When a surface O atom (bonded to Si, and to Hf of the adsorbate; 0.3 Å below the adsorbate-free surface's top heavy atom) beside the adsorbed product of the step O-Hf(C5H5)(NMe2)2* + HCOOH → O-Hf(C5H5)(NMe2)(O2CH)* + HNMe2 (earlier: HfCp(NMe2)3 binds at O-H and loses NMe2 as HNMe2) on hydroxylated α-cristobalite SiO2(101) (single silanols, 4.9 OH/nm²) (coverage 0.61 × 10¹⁴ cm⁻²) is calculated with PBEsol ΔSCF on r²SCAN+rVV10 geometries (remark: its lab check passed, but had no case like this; the product may have lower forms), the E_B(O 1s) (adsorbate-free surface E_vac = 0, calibrated to one experimental line) is 536.44 eV and the ΔBE(O 1s) vs. the substrate peak is -1.50 eV.